Simulation summary

compound; case; method; remark; vacuum level (VL) shift due to the adsorbate, referenced to the adsorbate-free surface [eV]
hydroxyl-covered monoclinic HfO2(-111) with OH densities of 2.3 nm⁻² (terminal) and 2.3 nm⁻² (bridging); adsorbed product of the step O-H* + GaEt3 → O-GaEt2* + C2H6, adsorbate coverage of 0.76 per nm²; r2SCAN on r2SCAN+rVV10 geometries; the product may have lower forms; -0.18
non-crystalline SiO2 carrying 4.1 OH per nm² of surface; adsorbed product of the step O-H* + O-SiI3* → (O)2SiI2* + HI (earlier: SiI4 binds at O-H and loses I as HI), adsorbate coverage of 0.69 per nm²; r2SCAN on r2SCAN+rVV10 geometries; "one small patch, and a learned potential made the glass; the surface is metastable, as it has a lower form; the product may have lower forms"; 0.03